Simulation summary

We ran r2SCAN on Hf3TaS7Se [P3m1] and found that its density of states within about 0.4 eV of the Fermi level is 0.220 states/eV per atom.

When As substituting for S (next to 3 Cd and 3 Pb) in Pb3CdS2Se2 [R3m] (1 in 8) is calculated with r2SCAN (remark: doubtful: the moment doesn't fit the electron count, so bands are partly filled on this k-mesh), the net spin moment of the cell is 0.854 μB and the largest spin moment on one atom is 0.162 μB.

When a (100)-oriented surface of Zn2AgBO4 [#121] (film thickness 9.5 Å) is calculated with HSE03, the electron affinity is 5.25 eV.

When Pb6Pd2SrBa [#38] is calculated with r2SCAN+SOC (remark: doubtful: it includes the strain energy of another functional's geometry), the energy of formation is -0.52 eV/atom.

When K2LiAgTiS4 [P1] is calculated with M11, the median energy of the optical transitions is 11.96 eV.

We ran HSE06 on a (100)-oriented surface of Zr3Ca2O8 [#12] (film thickness 5.2 Å) and found that its electron affinity is 0.72 eV.

When Hf4CN3 [#164] is calculated with MACE-MPA-0 (machine-learned potential), the elastic constant C44 is 113.1 GPa, the Poisson's ratio (Hill average) is 0.272, the longitudinal speed of sound in a polycrystal is 5.874 km/s, the transverse speed of sound in a polycrystal is 3.287 km/s and the elastic Debye temperature is 476.3 K.

We ran HSE06 on a (0001)-oriented surface of Hg3Eu [#194] (film thickness 10.1 Å) (remark: not the ground state) and found that its work function is 3.66 eV.

We ran r2SCAN+rVV10 on the (110) surface of Cs2ScAgF6 [Fm-3m] (9.5 Å film) and found that its surface energy is 0.49 J/m2.

When a (100) film of CaMgSb2 (about 9 Å thick ({100} on the underlying tetragonal axes), with Cd for the outermost Mg) is calculated with LDA, the electron affinity is 4.10 eV.

When SnRu4La4GeSi2 [#107] is calculated with r2SCAN+SOC, the energy of formation is -0.74 eV/atom.

We ran rVV10 on a two-dimensional crystal of SnCl2 (tin dichloride) [#12] (2 ML) and found that its mean electron mass is 0.65 m_e.

When a (11-20)-oriented surface of GaZnBa [#194] (film thickness 4.4 Å) is calculated with HSE06, the work function is 2.78 eV.

When a (100)-oriented surface of PtFe8 [#139] (film thickness 4.3 Å) is calculated with r2SCAN+SOC (remark: doubtful: it includes the strain energy of another functional's geometry), the surface energy is 2.53 J/m2.

When Fe13Si3 [#221] is calculated with PBEsol+DMFT, the largest lasting moment of a d shell in the paramagnet is 2.207 μB and the largest instantaneous moment of a d shell is 2.528 μB.

We ran r2SCAN on InCo2Nb2 [#127] and found that its volume is 15.2 Å³/atom.

We ran BLYP on a (11-20)-oriented surface of Ti4SbN2S [#187] (film thickness 6.4 Å) and found that its work function is 3.25 eV.

We ran PBEsol on Bi2Ca2Sr2S [#139] and found that its volume is 32.9 Å³/atom.

When Al2AgV [#123] is calculated with HSE06, the density of states within about 0.4 eV of the Fermi level is 0.278 states/eV per atom.

We ran SCAN+rVV10 on Mo7W5 [#10] and found that its density of states within about 0.4 eV of the Fermi level is 0.524 states/eV per atom.

When ZrAg2Cl6 [#148] is calculated with HSE12s, the calculated band gap is 4.31 eV.

When a (010)-oriented surface of cotunnite-type europous chloride (film thickness 4.4 Å) is calculated with PBEsol, the calculated band gap is 1.06 eV.

We ran HSE06 on a (100)-oriented surface of InNiMg [#62] (film thickness 12.8 Å) (remark: doubtful: it includes the strain energy of another functional's geometry) and found that its surface energy is 1.13 J/m2.

When a neutral Cu monovacancy (site 1 of 2) in ordered Cu3In0.5Ga0.5 [#187] (supercell size: 24 atoms) is calculated with PBEsol, the density of states within about 0.4 eV of the Fermi level is 0.324 states/eV per atom.

When neutral antisite Ge on the Te sublattice in a sheet of GeTe (germanium(II) telluride) (32-atom simulation cell, Te-rich chemical potentials) is calculated with HSE06 (remark: doubtful: it includes the strain energy of another functional's geometry), the defect formation energy is 1.72 eV.

When a (11-20)-oriented surface of NiSrF6 [#166] (film thickness 3.6 Å) is calculated with HSE06, the electron affinity is 6.29 eV.

When a neutral native O interstitial in CoRbO6I [#149] (supercell size: 27 atoms) is calculated with PBEsol, the density of states within about 0.4 eV of the Fermi level is 0.365 states/eV per atom, the spin polarisation near the Fermi level is -58.96 %, the net spin moment of the cell is 3 μB and the largest spin moment on one atom is 0.644 μB.

We ran rMS-RPBEl on the (110) surface of In6P2As3Sb [P2/m] (6.9 Å film) and found that its density of states within about 0.2 eV of the Fermi level is 0.317 states/eV per atom.

When a S-on-O substitution in NbLaPO [#129] (1 out of 8) is calculated with WC, the density of states within about 0.4 eV of the Fermi level is 0.387 states/eV per atom.

We ran PET-OMat-S (machine-learned potential) on a (110)-oriented surface of AlN (aluminium nitride) [#136] (film thickness 16.8 Å) and found that its surface energy is 2.28 J/m2.

When Ba substituting for K in K2HfNbO6 [Fm-3m] (1 in 8) is calculated with PBEsol, the substitution energy is -4.60 eV.

When an Ir-on-Nb substitution in monoclinic aluminum orthoniobate (25% Ir doping) is calculated with HISS (remark: doubtful: differences from other cells or methods may come from unequal k-meshes, smearings or other settings), the largest spin moment on one atom is 0.891 μB.